Computed values

Q: What does optB86b-vdW give for TeBr (space group C2/m)?
A: The formation energy is -0.2 eV per atom.